BaScAgTeSe₂ (Cmc2₁) / SG4 / energy of mixing ΔE_mix (reference states: BaScAgSe₃ and BaScAgTe₃, both in space group Cmcm) 5.489 meV/atom